Formula  Symmetry  Method  Electrons per atom (filled shells, Fe 3d)  Band centre from the valence band top (filled shells, Fe 3d) [eV]  Electrons per atom (filled shells, Pd 4d)  Band centre from the valence band top (filled shells, Pd 4d) [eV]  Electrons per atom (filled shells, C 2p)  Band centre from the valence band top (filled shells, C 2p) [eV]
C$_{18}$H$_{10}$FeN$_{6}$Pd  Pnnm, No. 58  r²SCAN+rVV10  6.5  -1.02  8.8  -3.64  2.6  -5.13